Simulation summary

## amorphous InGaZnO4 (cooled at 3 K/ps), Zn atom (bonded to 5 O; 3.68 Å from the defect) at interstitial H (charge +1; as a hydroxyl; nearest metals In at 2.6 Å, Zn at 2.6 Å, In at 2.6 Å, Ga at 2.7 Å and Zn at 2.9 Å)
DFT (r2SCAN) results
remark: such values missed their lab check; a learned potential made the glass; includes a lasting rearrangement of the glass
⁶⁷Zn quadrupolar coupling constant C_Q: 13.9 MHz
asymmetry parameter η of the electric field gradient tensor: 0.61